DFT results

formula, symmetry, functional, density of states within about 0.2 eV of the Fermi level [states/eV per atom]
Mg3SnSe2Te2, Pmmm, GGA-PBEsol, 0.069